formula  space group  method  total magnetic moment per atom [μB/atom]
Li₂TiMoO₆  R3, rhombohedral  r²SCAN+rVV10  0.00
BiPtI  P3̄m1, trigonal  r²SCAN+rVV10  0.00